Calculated properties

1. InAl$_2$GaP$_3$As (Pm): r²SCAN a-axis length 6.535 angstrom, b 3.963 angstrom, cell length c 6.869 angstrom, crystal density 3.793 g/cm3, mean NN distance 2.395 angstrom, ∠(a, c) of the conventional cell 90.04 degrees
2. ZnSnCl$_6$ (P3): HSE theoretical E$_g$ 2.71 eV
3. ScSiO (R$\bar{3}$m): GGA-PBEsol formation enthalpy -2.15 eV/atom
4. InSe (indium(II) selenide) (I4/mmm), biaxial ε$_∥$ = -0.5%, (001) plane: r²SCAN theoretical E$_g$ 0.00 eV [experiment: unstrained InSe (phase not stated): band gap = 1.3 eV (298 K, direct, bulk)]
5. CO$_2$ (carbon dioxide) (P4$_2$/mnm), P = 1 GPa: rVV10 (remark: doubtful: two programs disagree under rVV10) directional harmonic mean hole mass ⟨1/m$_h$*⟩⁻¹ 2.619 m_e
6. β-diantimony trioxide: GGA-PBEsol largest Sb–ligand distance in the first coordination shell 2.064 angstrom
7. Sc$_2$Ir$_4$SnGe (P4/nmm): HISS (remark: doubtful) mean density of states in a window of roughly ±0.4 eV centred on E$_F$ 0.110 states/eV per atom
8. MgSbAlTe$_4$ (I$\bar{4}$): GGA-PBEsol (remark: doubtful: the cell is unstable against strain in DFT) C$_{11}$ 36.85 GPa, C$_{12}$ 23.87 GPa, C$_{13}$ 15.52 GPa, C$_{33}$ 27.06 GPa, C$_{44}$ -1.86 GPa